First-principles data

Calculations on an Al vacancy with added H near the interface of amorphous Al2O3 on amorphous InGaZnO4 (1.8 Å into the amorphous Al2O3 from interface 1) with HSE06 (remark: one site in one model; includes a wider rearrangement of the stack; not checked against measurements) yield a binding energy relative to interstitial H 5.2 Å into amorphous Al₂O₃, bound positive, Fermi level at the amorphous InGaZnO₄ conduction band edge of 1.23 eV.